Task: estimate the r2SCAN+D3(BJ)-ATM result for Zn₄CaSr₅ (P4/mmm).
Answer: DOS within ~0.2 eV of EF 0.787 states/eV per atom

Task: estimate the MACE-MPA-0 (machine-learned potential) result for a neutral Ti-on-Al antisite in Al₃Co₂Ti₃ (P6̄2m) (24-atom cell, from the pure elements).
Answer: formation energy 1.05 eV